First-principles data

crystal & system & functional & remark & mean NN distance d_NN of C [Å] & off-centre displacement of carbon [Å] & average first-nearest-neighbor (1NN) distance at the host site prior to substitution [Å] \\
\hline
C-substituted BP (F-43m, 1.56% C occupancy on the P site, 6.7×10²⁰ cm⁻³) & ordered neutral dopants, r2SCAN lattice parameters of the pristine host, site symmetry -43m & r²SCAN & not checked against measurements & 1.721 & 0.00 & 1.964 \\